post-reaction complex of the abstraction ReCl5 + SiCl3 → ReCl4 + SiCl4 in the gas phase, quartet; ωB97X-V; Re-Cl distance (additional bond between the two reactants): 2.76 Å; Re-Cl Mayer bond order (additional bond between the two reactants): 0.24; total Hirshfeld charge on the first reactant's atoms: -0.33 e; net spin population on the first reactant's atoms: 2.97